Calculated properties

crystal, system, method, remark, result
P_In defect close to the pseudomorphic In0.5Ga0.5As-on-InP(001) interface, "in the InP, 1.0 Å away from interface 1, site bonded to 2 arsenic and 2 phosphorus atoms", HISS, one site in one model; the same calculation in HSE06 missed its lab check, U_eff (q = +1) 0.19 eV; U_eff (q = 0) 0.61 eV
interstitial O near the interface of amorphous SiO2 on amorphous InGaZnO4 (model 2), "6.3 Å into the amorphous InGaZnO4 from interface 2, bonded to 1 Ga + 1 In + 1 Zn at charge +2, bonded to 1 Ga + 1 In + 1 Zn at charge -2", r²SCAN, one site in one model; the defect moves or rebonds away from this site; the same calculation in HSE06 missed its lab check, U_eff (q = +1) 0.34 eV
Cu_i near the SiO2/Si3N4 interface, "0.5 Å into the amorphous SiO2 from interface 2, bonded to 2 N + 2 O at charge +2, bonded to 1 N + 1 O + 2 Si at charge -1", HSE06, one site in one model; its depth differs with its charge; this method missed its lab check, U_eff (q = +1) 3.68 eV
O monovacancy close to the am-Al2O3/beta-Ga2O3(-201) heterointerface, "a-Al2O3 side, 1.4 Å from interface 1, site with 3 Al nearest neighbors", r²SCAN, one site in one model; a lower structure may be missing; the same calculation in HSE06 missed its lab check, U_eff (q = +1) -0.53 eV
interstitial H near the interfaces of ZrO2 over SiO2 on Si(001), "in amorphous ZrO2, 1.4 Å away from interface 3, the second interface between SiO2 and ZrO2, in charge state +1 bonded to 1 O, in charge state -1 to 2 Zr", TASK, "one site in one model; the H stays a proton, with its electrons on the stack's own atoms; not converged with the cell's size; the same calculation in HSE06 missed its lab check", U_eff (q = 0) -1.65 eV
a Ge vacancy near the interface of SiO2 on Si0.75Ge0.25(110) strained to Si, "4.8 Å into the Si0.75Ge0.25 from interface 1, at a site bonded to 1 Ge + 3 Si", HSE06, one site in one model; a nearby site is lower; a lower state of another sort isn't counted; the carrier is trapped on other atoms nearby; this method missed its lab check, U_eff (q = 0) 0.84 eV; U_eff (q = -1) 0.08 eV
interstitial H near the interface of pseudomorphic Ge on Si(001), "4.1 Å into Si from interface 1, 2 Si bonds at q = +1, 1 Si bonds at q = -1", HISS, one site in one model; its depth differs with its charge; the same calculation in HSE06 missed its lab check, U_eff (q = 0) -0.28 eV
substitutional Si on the C site near the SiO2/4H-SiC(11-20) interface, "2.0 Å past interface 1 into 4H-SiC, position bonded to 4 silicon atoms", HISS, one site in one model; includes a wider rearrangement of the stack; the same calculation in HSE06 missed its lab check, U_eff (q = +1) 0.08 eV; U_eff (q = 0) 2.62 eV; U_eff (q = -1) 0.26 eV
near-interfacial oxygen vacancy in the Al2O3/Ge(001) system, "Al2O3 on the top face of Ge(001), site bonded to 1 Al plus 2 Ge in the amorphous Al2O3, 0.4 Å from interface 1", HSE06, one site in one model; includes a wider rearrangement of the stack; the carrier is trapped on other atoms nearby; its rebonding leaves an atom further out short of a bond; not converged with the cell's size; this method missed its lab check, U_eff (q = -1) -0.58 eV
O interstitial in amorphous InGaZnO4, "site whose relaxed q = 0 state is a peroxy group, bonds in Å: first O to Ga 1.88 and Zn 2.07, second O to Zn 2.00 and 2.22", DD-PBE0, "a learned potential made the glass; not checked against measurements, and a related check on crystals missed; a single hole may be bound too weakly; one site in one model; includes a lasting rearrangement of the glass; a lower form of another sort isn't counted", effective two-electron correlation energy (U_eff) -0.66 eV
interstitial O near the interfaces of HfO2 over SiO2 on Si(110), "1.6 Å into the amorphous HfO2 from interface 3, the second interface of SiO2 with HfO2, bonded to 2 Hf + 1 O at charge 0, bonded to 3 Hf at charge -2", HSE06, one site in one model; the defect moves or rebonds away from this site; its depth differs with its charge; this method missed its lab check, U_eff (q = -1) -1.11 eV
interstitial O near the SiO2/GaN interfaces on both polar faces, "6.2 Å into the amorphous SiO2 from interface 1, the Ga face, (0001), of GaN against SiO2, bonded to 1 O + 1 Si at charge +1, bonded to 1 Ga + 1 Si at charge -2", r²SCAN, one site in one model; its depth differs with its charge; the same calculation in HSE06 missed its lab check, U_eff (q = 0) 0.84 eV; U_eff (q = -1) 1.71 eV
an N vacancy near the interface of Si3N4 on Si(111), "3.2 Å into the amorphous Si3N4 from interface 1, at a site bonded to 3 Si", HSE06, one site in one model; this method missed its lab check, U_eff (q = 0) 0.61 eV
interstitial H near the interface of pseudomorphic Si on Si0.75Ge0.25(001), "4.1 Å into Si from interface 1, 2 Si bonds at q = +1, 1 Si bonds at q = -1", r²SCAN, one site in one model; the same calculation in HSE06 missed its lab check, U_eff (q = 0) -0.05 eV
near-interface N_O in an a-Al2O3/a-In3GaZn2O8 stack, "at a depth of 0.1 Å in amorphous In3GaZn2O8 from interface 1, with 1 Al, 1 Ga and 1 In nearest neighbors", r²SCAN, one site in one model; not converged with the cell's size; the same calculation in HSE06 missed its lab check, U_eff (q = 0) 0.25 eV
near-interface interstitial O atom in the HfO2-on-GaN(0001) stack, "5.4 Å into the GaN from interface 2, the N face, (000-1), of GaN against HfO2, bonded to 4 Ga at charge +2, bonded to 2 Ga + 1 N at charge 0", r²SCAN, one site in one model; includes a wider rearrangement of the stack; the defect moves or rebonds away from this site; the same calculation in HSE06 missed its lab check, U_eff (q = +1) -0.19 eV
a Si vacancy near the interface of SiO2 on Si0.5Ge0.5(001) strained to Si, "7.9 Å into the Si0.5Ge0.5 from interface 1, at a site bonded to 2 Ge + 2 Si", HISS, one site in one model; the defect moves or rebonds away from this site; the same calculation in HSE06 missed its lab check, U_eff (q = -2) 0.50 eV
interstitial O in amorphous In-Ga-Zn oxide (In:Ga:Zn = 2:1:2), "at a site where it rests at charge 0 as a peroxide ion, with O bonded to Zn at 2.10 Å, In at 2.20 Å, In at 2.23 Å, and O bonded to In at 2.30 Å, In at 2.41 Å, In at 2.44 Å", r²SCAN, "a learned potential made the glass; not checked against measurements, and a related check on crystals missed; a single hole may be bound too weakly; one site in one model", effective two-electron correlation energy (U_eff) -0.26 eV
V_As near the Al2O3/As-terminated GaAs(001) interface, "interface 1, upper (001) surface of GaAs, As-terminated, adjoining Al2O3: site 0.7 Å within GaAs, bonded to 2 Al + 2 Ga", r²SCAN, one site in one model; includes a wider rearrangement of the stack; the defect moves or rebonds away from this site; the carrier is trapped on other atoms nearby; the same calculation in HSE06 missed its lab check, U_eff (q = -1) 1.12 eV; U_eff (q = -2) -0.50 eV
As on Ga's site near the interface of Al2O3 on In0.5Ga0.5As(110), "5.0 Å into the In0.5Ga0.5As from interface 2, the lower (110) face of In0.5Ga0.5As against Al2O3, at a site bonded to 4 As", r²SCAN, one site in one model; the same calculation in HSE06 missed its lab check, U_eff (q = +1) 0.32 eV; U_eff (q = 0) 1.01 eV
near-interfacial V_Si center in an Al2O3-on-Si(001) stack, "in Si, 4.6 Å from interface 1 (upper Si(001) face in contact with Al2O3), site coordinated by 4 Si", HISS, one site in one model; a nearby site is lower; a lower state of another sort isn't counted; includes a wider rearrangement of the stack; not converged with the cell's size; the same calculation in HSE06 missed its lab check, U_eff (q = +1) 0.25 eV; U_eff (q = 0) 1.26 eV
near-interface interstitial H atom in the Al2O3-on-Al0.25Ga0.75N(0001) stack, "Ga-face (0001) Al0.25Ga0.75N against a-Al2O3, interface 1, 4.8 Å into the amorphous side, neighbours 1 O (charge +1) or 1 Al (charge -1)", r²SCAN, "one site in one model; the H stays a proton, with its electrons on the stack's own atoms; the same calculation in HSE06 missed its lab check", U_eff (q = 0) -2.79 eV
N-on-O substitution near the SiO2/polar Al0.25Ga0.75N interfaces, "interface 2 between Al0.25Ga0.75N (N face, (000-1)) and amorphous SiO2, 2.5 Å into the SiO2, 2 Si nearest neighbours", TASK, one site in one model; includes a wider rearrangement of the stack; not converged with the cell's size; the same calculation in HSE06 missed its lab check, U_eff (q = +2) -0.32 eV; U_eff (q = +1) 0.15 eV
H_i close to the Ge(001)–GeO2 boundary, "site in a-GeO2 at 0.3 Å from interface no. 2, bound to 1 O in the +1 state and to 1 Ge in the -1 state", HISS, one site in one model; its rebonding leaves an atom further out short of a bond; the same calculation in HSE06 missed its lab check, U_eff (q = 0) -0.98 eV
interstitial O near the interface of amorphous Al2O3 on bixbyite In2O3(001), "2.7 Å into the amorphous Al2O3 from interface 2, bonded to 1 Al + 1 In + 1 O at charge +2, bonded to 3 Al at charge -2", HSE06, one site in one model; the defect moves or rebonds away from this site; its depth differs with its charge; this method missed its lab check, U_eff (q = 0) 1.86 eV
H_i close to the Ge(001)–HfO2 boundary, "0.5 Å into the Ge from interface 2, the lower (001) face of Ge against HfO2, bonded to 1 O at charge +1, bonded to 1 O at charge -1", HSE06, "one site in one model; the H stays a proton, with its electrons on the stack's own atoms; its depth differs with its charge; this method missed its lab check", U_eff (q = 0) -4.84 eV
a Si vacancy near the interface of Si4O5N2 on Si(001), "2.1 Å into the Si from interface 1, at a site bonded to 4 Si", HSE06, one site in one model; a nearby site is lower; a lower state of another sort isn't counted; a broken-symmetry spin state; this method missed its lab check, U_eff (q = +1) 0.55 eV; U_eff (q = 0) 0.40 eV; U_eff (q = -1) 0.65 eV
interstitial oxygen in amorphous indium gallium zinc oxide (In:Ga:Zn = 1:2:1), "at a site where it rests at charge 0 as a peroxide ion, with O bonded to In at 2.11 Å, In at 2.21 Å, and O bonded to Zn at 2.03 Å, Zn at 2.21 Å, In at 2.25 Å", r²SCAN, "a learned potential made the glass; not checked against measurements, and a related check on crystals missed; a single hole may be bound too weakly; one site in one model", effective two-electron correlation energy (U_eff) -0.68 eV
interstitial O in amorphous In-Ga-Zn oxide (In:Ga:Zn = 1:4:1), "at a site where it rests at charge 0 as a peroxide ion, with O bonded to Ga at 1.92 Å, Ga at 1.95 Å, and O bonded to Ga at 2.03 Å, Zn at 2.06 Å", HSE06 (relaxed in HSE06), "a learned potential made the glass; not checked against measurements, and a related check on crystals missed; one site in one model; includes a lasting rearrangement of the glass", effective two-electron correlation energy (U_eff) -0.82 eV
oxygen vacancy near the a-La2O3/a-SiO2 interface, "distance to interface 1 = 0.3 Å, in a-SiO2, nearest neighbors 2 × La, 1 × Si", HISS, one site in one model; not converged with the cell's size; the same calculation in HSE06 missed its lab check, U_eff (q = +1) -0.48 eV
N on O's site near the interface of amorphous Al2O3 on amorphous InGa3Zn2O8, "1.2 Å into the amorphous Al2O3 from interface 1, at a site bonded to 2 Al + 1 Ga", r²SCAN, one site in one model; not converged with the cell's size; the same calculation in HSE06 missed its lab check, U_eff (q = 0) 0.26 eV
interstitial In near the interface of amorphous HfO2 on amorphous InGaZn4O7, "2.7 Å into the amorphous HfO2 from interface 1, bonded to 5 O at charge +3, bonded to 2 Hf + 3 O at charge +1", HISS, one site in one model; not converged with the cell's size; the same calculation in HSE06 missed its lab check, U_eff (q = +2) -2.26 eV